First-principles data

compound, space group, system, method, strain energy E_s [meV/atom], average in-plane stress (tensile positive) [GPa]
Nb5B6, "Cmmm, #65", -0.8% (100) biaxial strain, PET-OMAD-S (machine-learned potential), 2.169, -4.206